First-principles data

4H-CSi, Rh interstitial defect, 4H polytype, charge 0, spin 1/2, about C1 symmetry, nucleus: Si with 4 C at 1.85 to 2.03 Å and 1 Rh at 2.26 Å, 1.97 Å from the atom with the most spin by r²SCAN on HSE06 geometries (remark: the isotropic part lacks core polarization) → isotropic ²⁹Si hyperfine coupling a 19.2 MHz, axial ²⁹Si hyperfine coupling b (A∥ = a + 2b) 0.65 MHz